Calculated properties

m-HfO2(-111) fluorinated to 18.3 F per nm², reaction Hf(PEt3)* + 4 F* → Hf vacancy + HfF4(PEt3)(g) at a top Hf atom (originally bonded to 6 F; already out on the surface, 6.3 Å from its lattice site), in a rebuilt form of the surface, 1.31 nm² cell by rev-vdW-DF2//r2SCAN+rVV10 (remark: not checked against measurements; the surface has many rebuilt forms, and lower ones may exist; the surface is metastable, as it has a lower form) -> desorption energy of the volatile etch product 2.83 eV
α-AlF3(11-20), reaction Al(C2H5)3* → Al vacancy + Al(C2H5)3(g) at a top Al atom (originally bonded to 5 F), 1.39 nm² cell by r2SCAN+rVV10 (remark: not checked against measurements; a state may be metastable) -> desorption energy of the volatile etch product 2.48 eV